Within DFT-r2SCAN, Hf3V2S10 (C2/m) is found to have a density of states within about 0.4 eV of the Fermi level of 0.332 states/eV per atom, a spin polarisation near the Fermi level of 76.26 % and a largest spin moment on one atom of 1.102 μB.
Within r2SCAN+rVV10, Nb5Se4 (I4/m) is found to have a density of states within about 0.4 eV of the Fermi level of 0.524 states/eV per atom.
tetragonal Ga1 In1 Ni6 (No. 123) was studied in r2SCAN+rVV10, where its density of states within about 0.4 eV of the Fermi level equals 0.694 states/eV per atom, its spin polarisation near the Fermi level equals -50.02 % and its largest spin moment on one atom equals 0.457 μB.
A Ga-on-Al substitution (site 1 of 6) in trigonal Al6 Cu1 Ni3 (No. 156) (4.17% Ga) was studied in DFT-r2SCAN, where its density of states within about 0.4 eV of the Fermi level equals 0.215 states/eV per atom.
A neutral V vacancy (site 1 of 5) in V12CuGe3 (Pmmm) (32-atom cell) was studied in DFT-HSE06, where its density of states within about 0.4 eV of the Fermi level equals 0.718 states/eV per atom.
Within HSE12s, a Cl-on-O substitution (next to 2 Ta) in trigonal Ba3 O9 Ta2 Ti1 (No. 164) (1 in 27) is found to have a density of states within about 0.4 eV of the Fermi level of 0.224 states/eV per atom.
Within DFT-PBEsol, a Pt-on-Pd substitution in monoclinic Ge2 La2 Pd1 (No. 12) (1 in 6) is found to have a density of states within about 0.4 eV of the Fermi level of 0.655 states/eV per atom.
Within r2SCAN+D3(BJ), neutral interstitial N in 1T-platinum(IV) selenide (No. 164) (27-atom cell) is found to have a density of states within about 0.4 eV of the Fermi level of 0.206 states/eV per atom.